Simulation summary

Sn2ScSrSi2 in Amm2 by PBEsol => E_f -0.29 eV/atom
Ge8SiC in Imm2 by LDA (remark: doubtful: it includes the strain energy of another functional's geometry) => E_f 0.29 eV/atom
Ge2BiIn3S8 in C222 by PET-OMat-S (machine-learned potential) => E_f -0.30 eV/atom
SnCuSc2N4 in P-6m2 by PBE => E_f -0.49 eV/atom
B4N3P in Cm by PET-OMat-S (machine-learned potential) => E_f -0.58 eV/atom
RuCo2Pt3Ni2 in P4mm by r2SCAN (remark: doubtful: it includes the strain energy of another functional's geometry) => E_f -0.03 eV/atom
NbTiSe4 in R-3m by LDA (remark: doubtful: it includes the strain energy of another functional's geometry) => E_f -0.65 eV/atom
Nb2MgSr3O9 in P-3m1 by LDA (remark: doubtful: it includes the strain energy of another functional's geometry) => E_f -3.42 eV/atom
H2O in P4_2nm by PBE+D3(BJ) => E_f -1.03 eV/atom; vs measured: H2O (ice, P63/mmc): formation enthalpy = -70.4 kcal/mol, or -1.02 eV/atom (273 K, at 0 C, from gaseous H2 and O2)
CoCu in P63/mmc by MACE-MPA-0 (machine-learned potential) => E_f 0.14 eV/atom
Ca8VGe2O14 in C2 by PBE+U => E_f -3.00 eV/atom
CdMnTe2 in Cm by PBE (remark: doubtful: it includes the strain energy of another functional's geometry) => E_f -0.27 eV/atom
Ni3Mg4Ge in R32 by PBE => E_f -0.19 eV/atom
NbTaAsP in Cm by PBE => E_f -0.79 eV/atom
Ga5InAs5Sb in P3m1 by PBE (remark: doubtful: it includes the strain energy of another functional's geometry) => E_f -0.25 eV/atom
AlGa2In3As6 in P3m1 by PBE => E_f -0.28 eV/atom